Computed values

1. monoclinic ordered ZrS$_{1.5}$Se$_{0.5}$ (C2/m): HSE06+D3(BJ) calculated energy band gap 1.1 eV
2. In₂CuAgTe₄ (I4̄2m), (001) biaxial strain, ε∥ = +2%, ε⊥ = 0: LDA E$_{strain}$ 8.656 meV per atom, average in-plane normal stress (+ tensile, − compressive) 2.150 GPa